Computed values

r2SCAN+rVV10 predicts that H2 adsorbed on a full inhibitor layer of methanesulfonic acid (bound by MeSO3H → CH3SO3* + ½ H2; 5.4 per nm²) on Cu (111), bare (1.48 nm² supercell) has a shortest distance from the molecule's H to the surface's Cu of 1.76 Å, an elongation of the molecule's most stretched H-H bond on adsorption of 5 % and a net Bader charge of the adsorbed molecule of 0.06 e.